First-principles data

Calculations on a-Ge15Se13Si15Te57 with r2SCAN with HSE06's shift (remark: a learned potential made the glass) yield a refractive index (1550 nm) of 3.280.
With r2SCAN+rVV10, we obtain for amorphous Ge5Te52Se43 (remark: a learned potential made the glass) a density (d) of 5.141 g/cc, a modulus of elasticity of 15.1 GPa, a mean coordination number (MCN) of 2.23, an avg. bond length of 2.610 Å and a formation energy per atom (E_form) of 0.0649 eV atom⁻¹.
With r2SCAN+rVV10, we obtain for a-Si0.94Sr0.06O1.94 (remark: a learned potential made the glass) a density (d) of 2.385 g/cc, a modulus of elasticity of 66.8 GPa, a mean cation coordination number of 4.14, an avg. bond length of 1.712 Å and a formation energy per atom (E_form) of -2.98 eV atom⁻¹.
Calculations on a-Ti0.62La0.3Ge0.08O1.85 with DFT-r2SCAN (remark: a learned potential made the glass) yield a dielectric constant κ (static) of 23.5.
With DFT-HSE06, we obtain for a-Ga10Ge11.5S34.9Sb24Se19.6 (remark: a learned potential made the glass) a calculated energy gap excluding band tails of 2.04 eV.
Calculations on a-BAlYOxNy (B:Al:Y = 59:35:6, O:N = 70:30) with DFT-r2SCAN (remark: a learned potential made the glass) yield a dielectric constant κ (static) of 6.92.
Calculations on a-Ga12S73Si15 with r2SCAN+D3 (remark: a learned potential made the glass) yield a formation energy per atom (ΔEf) of -0.438 eV atom⁻¹.
Calculations on a-Si0.65Sr0.16Ge0.1Mg0.09O1.75 with r2SCAN+rVV10 (remark: a learned potential made the glass) yield a density (d) of 2.970 g/cc, a modulus of elasticity of 67.3 GPa, a mean cation coordination number of 4.56, an avg. bond length of 1.925 Å and a formation energy per atom (E_form) of -2.91 eV atom⁻¹.